When Hf5Fe4In (P4/mmm) is calculated with r2SCAN, the ħω_p is 2.86 eV, the root-mean-square Fermi velocity is 3.36 ×10⁵ m/s, the product of electrical resistivity ρ and carrier mean free path λ is 22.1 ×10⁻¹⁶ Ω m², the smallest principal plasma frequency is 2.38 eV, the highest plasma frequency ω_p in any direction is 3.07 eV and the ρλ product along the best axis is 19.1 ×10⁻¹⁶ Ω m².